The etch step H(g) → H (on the site's own Si), with the surface's Si-Si (the named bond) parted (the first reaction of H• near the Si-Si back bond of (*Si)2SiCl2; once the site has reacted with 1 Cl2) on Cl-terminated Si(111) with one Cl per top-layer Si atom (1.15 nm² cell) was studied in HSE06-D3(BJ)//r2SCAN+rVV10 with a CCSD(T) cluster correction (remark: not checked against measurements; an adsorbed atom starts beneath the surface; includes the strain of a crowded layer), where its energy of adsorption before the reaction step (negative if bound) equals -0.01 eV.
The reaction SiH3Cl(g) → SiH3* + Cl* (dissociative adsorption) at two neighbouring top atoms (bare C and bare C) on otherwise H-terminated 4H-SiC(000-1) (0.98 nm² cell) was studied in r2SCAN+rVV10 (remark: not checked against measurements), where its energy of adsorption before reaction, with negative values for bound states equals -0.32 eV and its E(product) − E(separated reactants) equals -2.76 eV.
The reaction Hf-O-H* + InMe3 → Hf-O-InMe2* + CH4 (next cycle's ligand exchange; following O-H* + HfCl4 → O-HfCl3* + HCl and then O-HfCl3* + H2O → O-HfCl2(OH)* + HCl and then O-HfCl2(OH)* + H2O → O-HfCl(OH)2* + HCl and then O-HfCl(OH)2* + H2O → O-Hf(OH)3* + HCl; the grafted Hf is bonded to one O and one OH of the surface) on α-cristobalite SiO2(101) with 4.9 Q3 silanols (single Si-OH) per nm² (1.63 nm² cell) was studied in r2SCAN+rVV10 (remark: not checked against measurements), where its energy of adsorption before reaction, with negative values for bound states equals -0.95 eV, its E_rxn (separated products vs. separated reactants) equals -1.57 eV, its energy change from the separated reactants to the separated products, at the energetically preferred site found equals -1.70 eV, its reaction energy from separated reactants to adsorbed products, before desorption equals -1.72 eV and its product desorption energy equals 0.14 eV.
Within r2SCAN+rVV10, the etch step CH3Cl(g) → CH3 (on 1 Al and 1 N) + Cl (on 1 Al) (CH3Cl breaking its C-Cl bond) on adsorbate-free AlN(10-10) (0.93 nm² cell) (remark: not checked against measurements) is found to have an energy change on adsorption of the intact reactant (negative if bound) of -1.00 eV and an energy change on forming the product from the separated reactants of -2.80 eV.
The etch step (*Ge)2(*GeH)SiH + HF(g) → (*Ge)(*GeH)SiHF + *GeH (HF breaking the Si-Ge back bond) on (100) surface of Si0.5Ge0.5 in the 2×1 reconstruction with one H at each end of every dimer (at the Si that starts bonded to H at 1.49, Ge at 2.38, Ge at 2.39 and Ge at 2.45 Å, whose 2.39 Å bond breaks, 1.22 nm² cell) was studied in rev-vdW-DF2//r2SCAN+rVV10 (remark: not checked against measurements; one random arrangement of the alloy), where its energy change on adsorption of the intact reactant (negative if bound) equals -0.21 eV and its energy change on forming the product from the separated reactants equals -0.41 eV.
The reaction O-Hf(NEtMe)3* + O3 → O-Hf(NEtMe)2(NMeCHMe-OOOH)* (oxidant's insertion; following O-H* + Hf(NEtMe)4 → O-Hf(NEtMe)3* + HNEtMe; the grafted Hf is bonded to two O of the surface) on hydroxylated monoclinic HfO2(-111) with 2.3 terminal and 2.3 bridging OH/nm² (1.31 nm² cell) was studied in HSE06-D3(BJ)//r2SCAN+rVV10 (remark: not checked against measurements; an electron probably moves on adsorption; its electronic state is in doubt; other bonds change too; the surface has already gained unpaired spins), where its energy of adsorption before reaction, with negative values for bound states equals -1.33 eV.